Calculated properties

Formula, Space group, Functional, Mean Bader atomic volume of sodium [Å³], Mean Bader atomic volume of lithium [Å³], Mean Bader atomic volume of cerium [Å³], Mean Bader atomic volume of sulfur [Å³]
NaLiCe₂S₄, Imma, DFT (r2SCAN), 9.4, 4.5, 20.1, 34.7